With r2SCAN+rVV10, we obtain for benzaldehyde adsorbed on amorphous Si3N4 with 4.3 NH2 and 4.3 NH per nm² (associative (non-dissociative) adsorption at 0.86 nm⁻²) (remark: one small patch, and a learned potential made the glass; the surface is metastable, as it has a lower form; at best metastable, as a reacted form is lower in r2SCAN+rVV10) a net atoms-in-molecules (Bader) charge on the adsorbate of -0.05 e and a vacuum level shift ΔE_vac due to adsorption of -0.20 eV.
Calculations on the Cl_O defect in a-Ga-Zn-O (Ga/Zn = 1/5) with HSE06 hybrid DFT (remark: a learned potential made the glass; not checked against measurements) yield an intersite standard deviation of the energy change on filling the oxygen vacancy (per ½Cl2 consumed, vacant site charge 0, filled site charge +1, εF at the CBM) of 0.58 eV and an intersite standard deviation of the energy change on filling the oxygen vacancy (per ½Cl2 consumed, vacant site charge +2, filled site charge +1, εF at the CBM) of 0.60 eV.
With ωB97M-V with measured sublimation enthalpies and rev-vdW-DF2's formation energy of the solid, we obtain for the deposition reaction MoO2Br2 + 5 SiH4 → MoSi2 + SiBr2 + 2 SiO + 10 H2 (solid MoSi2, all other species gaseous) (remark: this method missed its lab check) an enthalpy of reaction at 298 K of -0.38 eV.
Calculations on the mean line of the regular Si atoms inside the amorphous SiO2 in a stack of SiO2/Si(111) (model 2) with r2SCAN ΔSCF on HSE06 geometries (remark: one small model of the interface; includes this model's interface dipole) yield a binding-energy separation between the Si 2p core level and the VBM of Si (calibrated with one measured line) of 103.43 eV.
With HSE06 on r2SCAN+rVV10 geometries, we obtain for a free-standing (100) film of 6 cation layers cut from monoclinic (P21/c) Hf0.5Zr0.5O2 (Hf and Zr in alternate planes, with 1 × (O replaced by NH) on each face per 27 Å² cell) (remark: not checked against measurements) a surface energy per unit area (mean of both faces, relative to the crystal and free NH3 and H2O at 0 K) of 2.32 J m⁻², an E_form referenced to monoclinic P21/c bulk and free molecular NH3 and H2O at 0 K of 663.0 meV per cation and an E(products) − E(reactants) per O replaced by NH when the bare slab reacts with NH3 and liberates H2O of 1.042 eV.
With r2SCAN+rVV10, we obtain for tetragonal (P42/nmc) Hf0.5Zr0.5O2 with Ca on 3.12% of the cation sites and compensating vacancies on 1.56% of the O sites (clamped to the polar phase's (111) plane at +2% biaxial strain, in its own lowest orientation, one quasi-random Zr16Hf15CaO63 cell) (remark: the tetragonal cell is distorted, and is tetragonal only on average) an effective CN of O of 3.3 and an average bond length of O of 2.140 Å.
With DFT (PBEsol), we obtain for a 5-atom molybdenum cluster supported on fluorinated α-Al2O3(0001) at a bridging fluorine coverage of 15.3 nm⁻² (most stable structure located, not reacted with the substrate) (remark: the same calculation in r2SCAN+rVV10 missed its lab check; rests on an intact structure that is metastable against reacting with the surface) an Eb = [n E_adatom/slab − E_cluster/slab − (n − 1) E_slab]/n of 3.48 eV, a detachment energy of one atom to an isolated adatom of 5.08 eV, a formation energy per atom with respect to bulk metal of 3.63 eV, a mean adsorption energy per atom relative to free atoms (positive = exothermic) of 3.49 eV and a dissociation energy into adsorbed 3-atom and 2-atom clusters of 5.19 eV.
With rev-vdW-DF2, we obtain for the reaction acac* + HCOOH* → Hacac* + HCOO* on Ru(10-11) (Hacac: acetylacetone (enol), acac: acetylacetonate) (remark: not checked against measurements) a ΔrE for separately adsorbed species of -0.17 eV.
Calculations on an O atom (bonded to 2 In, 1 Ga and 1 Zn; 3.72 Å from the defect) at interstitial H (charge -1; as H on metal; nearest metals Ga at 1.6 Å, Ga at 2.0 Å, Ga at 2.8 Å, Zn at 3.3 Å and In at 3.4 Å) in low-density amorphous structure of InGaZnO4 at 4.75 grams per cubic centimetre with r2SCAN meta-GGA (remark: not checked against measurements; a learned potential made the glass; usually not the lowest form at this charge; without the cell's charged background, about 0.2 eV higher per unit of positive charge; with the core hole its sign may differ) yield an initial-state chemical shift of the O 1s binding energy from its mean in the defect-free film of 0.39 eV and an initial-state ΔBE(O 1s) vs. the same atom without the defect of -0.33 eV.
Calculations on a Si atom (in C3H9Si; bonded to 3 C, and to O of the surface) of reacted SiMe3Cl (split into C3H9Si (on O) and Cl (on Ir)) on Ir(111), with a quarter layer of O in fcc hollows (2×2) (coverage 0.98 per nm²) with r2SCAN+rVV10 (remark: other products may be lower) yield a minimum Si–C bond length of 1.85 Å, a longest Si–C bond length of 1.86 Å, a d(Si–O_surf) of 1.72 Å and a vertical position with respect to the top non-H surface atom prior to adsorption of 1.9 Å.
With scalar-relativistic r2SCAN, we obtain for the nitrogen–mercury neutral-atom pair in isolation (vs. Ecm, classical scattering on the repulsive part of V(r), lowest state found) (remark: not checked against measurements) an elastic momentum-transfer cross section Qm at 100 eV of 2.99 Å², an elastic momentum-transfer cross section Qm at 300 eV of 1.80 Å², an elastic momentum-transfer cross section Qm at 1000 eV of 0.926 Å² and an elastic momentum-transfer cross section Qm at 3000 eV of 0.440 Å².
With r2SCAN meta-GGA, we obtain for an O atom (bonded to 3 Ga; 3.55 Å from the defect) at an O vacancy holding two H (charge 0; as two H on metals; the missing O was bonded to 1 In, 2 Ga and 1 Zn; nearest metals Zn at 1.9 Å, Ga at 2.0 Å, In at 2.2 Å, Ga at 3.0 Å and Ga at 3.2 Å) in amorphous In-Ga-Zn oxide (In:Ga:Zn = 1:2:1) (remark: such values missed their lab check; a learned potential made the glass; includes a lasting rearrangement of the glass) a ¹⁷O quadrupolar coupling constant C_Q of 4.55 MHz and a η (EFG) of 0.39.
Calculations on layer of H adatoms on the (211) surface of Rh (1.07 nm² of surface per periodic cell) with RPBE//rev-vdW-DF2 (remark: lies above a mixture of thinner and denser layers in rev-vdW-DF2) yield an average formation energy per adsorbate with respect to H2 gas, 15.0 adsorbates/nm² of -0.31 eV.
With r2SCAN molecular dynamics, we obtain for one impact of a neutral 6.8 eV Xe atom on uncovered Pt(111) substrate (incidence angle 30° from the surface normal, impact parameters 1.27 and 1.59 Å to two top-layer Pt atoms, slab at 0 K, depth measured from the topmost host atom, positive inward) (remark: one trajectory, not a mean) an increase in potential energy at t = 1.3 fs of -0.06 eV, an increase in potential energy at t = 24 fs of -0.11 eV, an increase in potential energy at t = 44.4 fs of -0.08 eV, an increase in potential energy at t = 65 fs of 0.28 eV, an increase in potential energy at t = 86.9 fs of 1.90 eV and an increase in potential energy at t = 103.1 fs of 3.49 eV.
With HSE06 on r2SCAN geometries, we obtain for an O atom (bonded to 1 In, 1 Ga and 1 Zn; 2.84 Å from the defect) at an O vacancy (charge 0; the missing O was bonded to 1 In, 1 Ga and 1 Zn; nearest metals Ga at 1.5 Å, In at 1.7 Å, Zn at 2.0 Å, Ga at 3.1 Å and Zn at 3.5 Å) in amorphous multicomponent oxide with In, Ga and Zn cations in a mole ratio of 2:1:1 (remark: such values missed their lab check; a learned potential made the glass) a ¹⁷O quadrupolar coupling constant C_Q of 6.50 MHz.
Calculations on the reaction Ru(EtCp)2 → C14H17Ru* + H* (by C-H scission; Ru(EtCp)2 = bis(ethylcyclopentadienyl)ruthenium) at a full inhibitor layer of butanal (bound by butanal → C4H7O* + ½ H2; 4.0 per nm²), less one molecule per cell, on bare (110) face of tungsten (in-plane cell area 1.48 nm², pressure of the gas 10 Pa) with transition-state theory on rev-vdW-DF2//r2SCAN+rVV10 (remark: not checked against measurements; with estimated vibrations) yield an Arrhenius activation energy of the surface reaction starting from the adsorbed state at 250 °C of 0.42 eV, a base-10 logarithm of the unimolecular rate constant from the adsorbed state in s⁻¹ at 250 °C of 8.5, a log10 of the reverse rate constant in s⁻¹ at 250 °C of 6.0 and a log10 γ (γ = reaction probability per collision) at 250 °C of -2.9.